With WC, we obtain for La₄P₃Sb [Pm3̄m] a calculated electronic band gap of 0.00 eV.
With DFT-r2SCAN, we obtain for sphalerite (SZn) (P = 3 GPa) a hole eff. mass (directional harmonic avg.) of 0.395 m₀. Experiment gives SZn (zincblende, F-43m) at ambient pressure a hole mass of 0.59 m_e (300 K).